First-principles data

Q: What does harmonic transition-state theory on rev-vdW-DF2 give for the bond scission of adsorbed RuO3(OH) that gives RuO4* and H* on ruthenium (10-15) (remark: this method missed its lab check on barriers)?
A: The log10 of the forward rate constant in s⁻¹ at 200 °C is 4.2, the log10 of the forward rate constant in s⁻¹ at 300 °C is 5.7, the log10 of the forward rate constant in s⁻¹ at 400 °C is 6.8 and the log10 of the site-normalized backward rate constant in s⁻¹ at unit coverages, 300 °C is 3.7.

Task: estimate the harmonic transition-state theory on RPBE//rev-vdW-DF2 result for N2H4* → 2 NH2* on Cp-precovered Mo(110) (2.3 Cp/nm²) (periodic surface cell of 1.75 square nanometres).
Answer: log10 of the forward rate constant in s⁻¹ at 200 °C 11.6, log10 of the forward rate constant in s⁻¹ at 300 °C 11.9, log10 of the forward rate constant in s⁻¹ at 400 °C 12.1 and log10 of the site-normalized backward rate constant in s⁻¹ at unit coverages, 300 °C -12.4